formula, space group, system, theory, remark, result
PdGeTe3, No. 12, -, r2SCAN+rVV10, doubtful: the gap is so narrow that the bands may be inverted, directional harmonic mean hole mass ⟨1/m_h*⟩⁻¹ 0.622 m₀
CuGa2PSe2, No. 119, -, DFT (r2SCAN), -, directional harmonic mean hole mass ⟨1/m_h*⟩⁻¹ 0.246 m₀
Ta3NbO10, No. 8, +1.6% equibiaxial strain in (001), vdW-DF-cx, doubtful, directional harmonic mean hole mass ⟨1/m_h*⟩⁻¹ 2.209 m₀
La4SeS3O4, No. 8, at a pressure of 6 GPa, DFT (r2SCAN), doubtful, directional harmonic mean hole mass ⟨1/m_h*⟩⁻¹ 0.864 m₀
Hf2Zr2S7Se, No. 156, [0001] axis strained uniaxially by +2%, rev-vdW-DF2, -, directional harmonic mean hole mass ⟨1/m_h*⟩⁻¹ 0.295 m₀; ΔE vs. the undeformed cell 0.809 meV per atom; uniaxial stress σ (positive in tension) 0.668 GPa
Pb2Cd4Se3Te3, No. 8, at a pressure of 3 GPa, r2SCAN-L, -, directional harmonic mean hole mass ⟨1/m_h*⟩⁻¹ 0.711 m₀
tetragonal BaMoO4, -, [100] axis strained uniaxially by -1.5%, DFT (r2SCAN), -, directional harmonic mean hole mass ⟨1/m_h*⟩⁻¹ 3.124 m₀; ΔE vs. the undeformed cell 0.686 meV per atom; uniaxial stress σ (positive in tension) -0.754 GPa
RbCuMgS2, No. 67, -, DFT (r2SCAN), doubtful, directional harmonic mean hole mass ⟨1/m_h*⟩⁻¹ 1.039 m₀